hexagonal Sc3PtGa2Al3 (space group P-62m, hexagonal) by PET-OMat-S (machine-learned potential) (remark: without LO-TO splitting) → highest-frequency Γ mode without LO–TO splitting 356 cm^-1
tetragonal digallium pentatelluride (space group I4/m, tetragonal), under uniaxial strain of +2.25% in the [100] direction by DFT (LDA) → strain energy per atom 2.182 meV/atom, σ (uniaxial, tension positive) 1.041 GPa
hexagonal Ni2AgSn (space group P63/mmc, hexagonal) by hybrid DFT (HSE06) → lowest optical-branch frequency at the BZ center (negative for an imaginary mode) 69.61 cm^-1
trigonal AsNO (space group P32, trigonal), with the lattice vectors of PNO by DFT (r2SCAN) (remark: without LO-TO splitting) → highest-frequency Γ mode without LO–TO splitting 1052 cm^-1
orthorhombic Si2CGe (space group Fmm2, orthorhombic) by SCAN+rVV10 → density of electronic states g(E) within roughly 0.2 eV on either side of the Fermi level 0.035 states/eV per atom
PdCu5 (space group P-62m) by WC → density of electronic states g(E) within roughly 0.2 eV on either side of the Fermi level 0.353 states/eV per atom
tetragonal CuGa3As2Se2 (space group P-4m2, tetragonal) by rev-vdW-DF2 (remark: without LO-TO splitting) → highest-frequency Γ mode without LO–TO splitting 265 cm^-1
cubic Ca2PdRh (space group Fm-3m, cubic) by hybrid DFT (HSE06) (remark: doubtful) → avg. Fermi velocity vF 9.068 10⁵ m/s
TaTiN2 (space group P-62m) by MS2 (remark: doubtful: it includes the strain energy of another functional's geometry) → formation energy from the elements -1.3 eV atom⁻¹
tetragonal Mg2ZnN2 (space group I4/mmm, tetragonal), under uniaxial strain of -2% in the [100] direction by TM → average volume per atom 12 Å3/atom
tetragonal Cd3ZnTe4 (space group I-42m, tetragonal) by MS-PBEl → average volume per atom 34 Å3/atom
tetragonal Ge3Si (space group P-4m2, tetragonal) by hybrid DFT (HSE06) → theoretical band gap 1.0 eV
Ca2Si (space group Fm-3m), +4.5% uniaxial strain along [001] by DFT (r2SCAN) → theoretical band gap 0.6 eV; vs experimental value: unstrained Ca2Si (Pnma): band gap = 0.9 eV (298 K)
Ca2LaNbO6 (space group I4/m) by HLE16 (remark: doubtful) → CBM effective mass 6.69 m_0
tetragonal MgLa2TlN (space group P4/mmm, tetragonal) by DFT (LDA) → density of electronic states g(E) within roughly 0.4 eV on either side of the Fermi level 0.501 states/eV per atom
trigonal AlB2P3 (space group P3m1, trigonal), under uniaxial strain of +1.5% in the [0001] direction, other dimensions fixed by hybrid DFT (HSE06) → average nearest-neighbour interatomic distance 2.039 Å, distance from aluminum to the closest atom in its first coordination shell 2.236 Å, longest Al–neighbour distance in the first coordination sphere 2.409 Å